Computed values

[DFT-HSE06] fluorite calcium difluoride, Sn at the Ca position: distance from the Sn atom to its nearest neighbour, F (charge +2) = 2.10 Å, displacement of the Sn atom from the lattice site (charge +2) = 0.00 Å, distance from the Sn atom to its nearest neighbour, F (charge -2) = 2.44 Å, displacement of the Sn atom from the lattice site (charge -2) = 0.38 Å, distance from the Sn atom to its nearest neighbour, F (charge -3) = 2.41 Å, displacement of the Sn atom from the lattice site (charge -3) = 0.84 Å